Computed values

a collision-limit estimate on CCSD(T)//PBE0-D3(BJ) run on gas-phase reaction SePhCl → SeCl + Ph (remark: not checked against measurements) finished: log10(k∞,max/s⁻¹) at 200 °C = -15.7, log10(k∞,max/s⁻¹) at 300 °C = -9.7, log10(k∞,max/s⁻¹) at 400 °C = -5.6
a collision-limit estimate on ωB97M-V//PBE0-D3(BJ) run on the gas-phase reaction SiCpCl3 → SiCl3 + Cp (remark: not checked against measurements) finished: log10(k∞,max/s⁻¹) at 200 °C = -15.3, log10(k∞,max/s⁻¹) at 300 °C = -9.2, log10(k∞,max/s⁻¹) at 400 °C = -4.9
a collision-limit estimate on CCSD(T)//PBE0-D3(BJ) run on gas-phase reaction NbF5 → NbF4 + F (remark: not checked against measurements) finished: log10(k∞,max/s⁻¹) at 200 °C = -38.6, log10(k∞,max/s⁻¹) at 300 °C = -28.7, log10(k∞,max/s⁻¹) at 400 °C = -21.8
a collision-limit estimate on r2SCAN-D4//PBE0-D3(BJ) run on gas-phase reaction ScCp2(SH) → ScCp2 + SH (remark: not checked against measurements) finished: log10(k∞,max/s⁻¹) at 200 °C = -23.2, log10(k∞,max/s⁻¹) at 300 °C = -16.1, log10(k∞,max/s⁻¹) at 400 °C = -11.0
a collision-limit estimate on CCSD(T)//PBE0-D3(BJ) run on gas-phase reaction InF3(py) → InF3 + pyridine, py: pyridine (remark: not checked against measurements) finished: log10(k∞,max/s⁻¹) at 200 °C = -0.2, log10(k∞,max/s⁻¹) at 300 °C = 2.8, log10(k∞,max/s⁻¹) at 400 °C = 4.9
a collision-limit estimate on ωB97M(2)//PBE0-D3(BJ) run on the gas-phase reaction Ca(nacnac)2 → Ca(nacnac) + nacnac, nacnac: N,N'-dimethyl-2,4-pentanediiminato (remark: not checked against measurements) finished: log10(k∞,max/s⁻¹) at 200 °C = -25.6, log10(k∞,max/s⁻¹) at 300 °C = -17.5, log10(k∞,max/s⁻¹) at 400 °C = -11.8
a collision-limit estimate on PBE0-D3(BJ) run on gas-phase reaction GeMe3(SiH3) → GeMe2(SiH3) + Me (remark: not checked against measurements) finished: log10(k∞,max/s⁻¹) at 200 °C = -15.7, log10(k∞,max/s⁻¹) at 300 °C = -9.7, log10(k∞,max/s⁻¹) at 400 °C = -5.5
a collision-limit estimate on ωB97M-V//PBE0-D3(BJ) run on gas-phase reaction Mo(CO)5(PF3) → Mo(CO)5 + PF3 (remark: not checked against measurements) finished: log10(k∞,max/s⁻¹) at 200 °C = 0.7, log10(k∞,max/s⁻¹) at 300 °C = 3.7, log10(k∞,max/s⁻¹) at 400 °C = 5.8
a collision-limit estimate on r2SCAN-D4//PBE0-D3(BJ) run on gas-phase reaction Cu(dmap)2 → Cu(dmap) + dmap, dmap: 1-dimethylamino-2-propoxo (remark: not checked against measurements) finished: log10(k∞,max/s⁻¹) at 200 °C = -18.5, log10(k∞,max/s⁻¹) at 300 °C = -11.5, log10(k∞,max/s⁻¹) at 400 °C = -6.6
a collision-limit estimate on ωB97M-V//PBE0-D3(BJ) run on gas-phase reaction HfEt4 → HfEt3 + Et (remark: not checked against measurements) finished: log10(k∞,max/s⁻¹) at 200 °C = -16.0, log10(k∞,max/s⁻¹) at 300 °C = -9.8, log10(k∞,max/s⁻¹) at 400 °C = -5.5
a collision-limit estimate on r2SCAN-D4//PBE0-D3(BJ) run on gas-phase reaction GaMe2(SiCl3) → GaMe2 + SiCl3 (remark: not checked against measurements) finished: log10(k∞,max/s⁻¹) at 200 °C = -12.8, log10(k∞,max/s⁻¹) at 300 °C = -7.4, log10(k∞,max/s⁻¹) at 400 °C = -3.5
a collision-limit estimate on PBE0-D3(BJ) run on the gas-phase reaction BMe3(NH2Me) → BMe3 + MeNH2 (remark: not checked against measurements; at the collision or kT/h limit) finished: log10(k∞,max/s⁻¹) at 400 °C = 13.1
a collision-limit estimate on r2SCAN-D4//PBE0-D3(BJ) run on gas-phase reaction GeH2 → GeH + H (remark: not checked against measurements) finished: log10(k∞,max/s⁻¹) at 200 °C = -15.2, log10(k∞,max/s⁻¹) at 300 °C = -9.8, log10(k∞,max/s⁻¹) at 400 °C = -5.9
a collision-limit estimate on CCSD(T)//PBE0-D3(BJ) run on gas-phase reaction Ge(NEtMe)2 → Ge(NEtMe) + NEtMe (remark: not checked against measurements) finished: log10(k∞,max/s⁻¹) at 200 °C = -11.0, log10(k∞,max/s⁻¹) at 300 °C = -5.5, log10(k∞,max/s⁻¹) at 400 °C = -1.6
a collision-limit estimate on PBE0-D3(BJ) run on gas-phase reaction Rh(Me-amd)(C2H4)2 → Rh(C2H4)2 + Me-amd, Me-amd: N,N'-dimethylacetamidinato (remark: not checked against measurements) finished: log10(k∞,max/s⁻¹) at 200 °C = -13.7, log10(k∞,max/s⁻¹) at 300 °C = -7.9, log10(k∞,max/s⁻¹) at 400 °C = -3.8
a collision-limit estimate on ωB97M(2)//PBE0-D3(BJ) run on gas-phase reaction Ge(NMe2)2(OiPr)2 → Ge(NMe2)(OiPr)2 + NMe2 (remark: not checked against measurements) finished: log10(k∞,max/s⁻¹) at 200 °C = -14.8, log10(k∞,max/s⁻¹) at 300 °C = -8.6, log10(k∞,max/s⁻¹) at 400 °C = -4.3
a collision-limit estimate on PBE0-D3(BJ) run on the gas-phase reaction Fe(Me-amd)2 → Fe(Me-amd) + Me-amd, Me-amd: N,N'-dimethylacetamidinato (remark: not checked against measurements; a ground state's spin is unsure) finished: log10(k∞,max/s⁻¹) at 200 °C = -23.0, log10(k∞,max/s⁻¹) at 300 °C = -15.6, log10(k∞,max/s⁻¹) at 400 °C = -10.3
a collision-limit estimate on r2SCAN-D4//PBE0-D3(BJ) run on gas-phase reaction SiHBr3 → SiHBr2 + Br (remark: not checked against measurements) finished: log10(k∞,max/s⁻¹) at 200 °C = -23.0, log10(k∞,max/s⁻¹) at 300 °C = -15.9, log10(k∞,max/s⁻¹) at 400 °C = -11.0
a collision-limit estimate on ωB97M(2)//PBE0-D3(BJ) run on gas-phase reaction SnF4(NCMe) → SnF4 + MeCN, NCMe: acetonitrile (remark: not checked against measurements) finished: log10(k∞,max/s⁻¹) at 200 °C = 9.1, log10(k∞,max/s⁻¹) at 300 °C = 10.5, log10(k∞,max/s⁻¹) at 400 °C = 11.4
a collision-limit estimate on ωB97M-V//PBE0-D3(BJ) run on gas-phase reaction Ru(EtCp)Me(CO)2 → RuMe(CO)2 + EtCp (remark: not checked against measurements; unsure, as CCSD(T) disagrees) finished: log10(k∞,max/s⁻¹) at 200 °C = -23.8, log10(k∞,max/s⁻¹) at 300 °C = -15.9, log10(k∞,max/s⁻¹) at 400 °C = -10.3
a collision-limit estimate on r2SCAN-D4//PBE0-D3(BJ) run on gas-phase reaction InCl2(OtBu) → InCl(OtBu) + Cl (remark: not checked against measurements) finished: log10(k∞,max/s⁻¹) at 200 °C = -22.1, log10(k∞,max/s⁻¹) at 300 °C = -15.3, log10(k∞,max/s⁻¹) at 400 °C = -10.5
a collision-limit estimate on r2SCAN-D4//PBE0-D3(BJ) run on gas-phase reaction BMe2(NEt2) → BMe2 + NEt2 (remark: not checked against measurements) finished: log10(k∞,max/s⁻¹) at 200 °C = -31.7, log10(k∞,max/s⁻¹) at 300 °C = -22.6, log10(k∞,max/s⁻¹) at 400 °C = -16.2
a collision-limit estimate on ωB97M-V//PBE0-D3(BJ) run on the gas-phase reaction GeCl3(OAc) → GeCl3 + OAc (remark: not checked against measurements) finished: log10(k∞,max/s⁻¹) at 200 °C = -20.9, log10(k∞,max/s⁻¹) at 300 °C = -13.8, log10(k∞,max/s⁻¹) at 400 °C = -8.8
a collision-limit estimate on CCSD(T)//PBE0-D3(BJ) run on gas-phase reaction ScCl2(SMe) → ScCl2 + SMe (remark: not checked against measurements) finished: log10(k∞,max/s⁻¹) at 200 °C = -21.6, log10(k∞,max/s⁻¹) at 300 °C = -14.7, log10(k∞,max/s⁻¹) at 400 °C = -9.8
a collision-limit estimate on ωB97M-V//PBE0-D3(BJ) run on gas-phase reaction Ge(nacnac)2 → Ge(nacnac) + nacnac, nacnac: N,N'-dimethyl-2,4-pentanediiminato (remark: not checked against measurements; spin-contaminated; a ground state's spin is unsure) finished: log10(k∞,max/s⁻¹) at 200 °C = 7.8, log10(k∞,max/s⁻¹) at 300 °C = 10.2, log10(k∞,max/s⁻¹) at 400 °C = 11.9
a collision-limit estimate on r2SCAN-D4//PBE0-D3(BJ) run on gas-phase reaction BF3(OH2) → BF3 + H2O (remark: not checked against measurements) finished: log10(k∞,max/s⁻¹) at 200 °C = 12.6
a collision-limit estimate on ωB97M(2)//PBE0-D3(BJ) run on the gas-phase reaction TiCl(OH)3 → TiCl(OH)2 + OH (remark: not checked against measurements) finished: log10(k∞,max/s⁻¹) at 200 °C = -29.3, log10(k∞,max/s⁻¹) at 300 °C = -21.0, log10(k∞,max/s⁻¹) at 400 °C = -15.2
a collision-limit estimate on ωB97M-V//PBE0-D3(BJ) run on the gas-phase reaction SiMe2(OMe)2 → SiMe(OMe)2 + Me (remark: not checked against measurements) finished: log10(k∞,max/s⁻¹) at 200 °C = -26.4, log10(k∞,max/s⁻¹) at 300 °C = -18.5, log10(k∞,max/s⁻¹) at 400 °C = -13.0
a collision-limit estimate on ωB97M-V//PBE0-D3(BJ) run on the gas-phase reaction Zr(NH2)(OMe)3 → Zr(NH2)(OMe)2 + OMe (remark: not checked against measurements) finished: log10(k∞,max/s⁻¹) at 200 °C = -32.1, log10(k∞,max/s⁻¹) at 300 °C = -23.1, log10(k∞,max/s⁻¹) at 400 °C = -16.8
a collision-limit estimate on PBE0-D3(BJ) run on gas-phase reaction SnMeCl3 → SnMeCl2 + Cl (remark: not checked against measurements) finished: log10(k∞,max/s⁻¹) at 200 °C = -22.7, log10(k∞,max/s⁻¹) at 300 °C = -15.7, log10(k∞,max/s⁻¹) at 400 °C = -10.7
a collision-limit estimate on PBE0-D3(BJ) run on the gas-phase reaction Ga(dmp) → Ga + dmp, dmp: 3-dimethylaminopropyl (remark: not checked against measurements) finished: log10(k∞,max/s⁻¹) at 200 °C = -13.5, log10(k∞,max/s⁻¹) at 300 °C = -8.1, log10(k∞,max/s⁻¹) at 400 °C = -4.3
a collision-limit estimate on CCSD(T)//PBE0-D3(BJ) run on gas-phase reaction Sr(dmae)2 → Sr(dmae) + dmae, dmae: 2-dimethylaminoethoxo (remark: not checked against measurements) finished: log10(k∞,max/s⁻¹) at 200 °C = -28.9, log10(k∞,max/s⁻¹) at 300 °C = -20.2, log10(k∞,max/s⁻¹) at 400 °C = -14.1